formula & theory & barrier height for electrons going from In0.0625Ga0.9375P to In0.0625Al0.9375P [eV] & barrier height for holes going from In0.0625Ga0.9375P to In0.0625Al0.9375P [eV] & calculated energy gap of In0.0625Ga0.9375P [eV] & calculated energy gap of In0.0625Al0.9375P [eV] \\
\hline
In0.0625Ga0.9375P/In0.0625Al0.9375P on GaP(001) & HSE06 + SOC & -0.542 & 0.531 & 2.161 & 2.150 \\